r2SCAN+SOC gives a (100) slab of Ta₉Nb₂ (space group #12) (7.7 Å film) an electronic density of states near the Fermi level (within about 0.2 eV) of 1.190 states/eV per atom.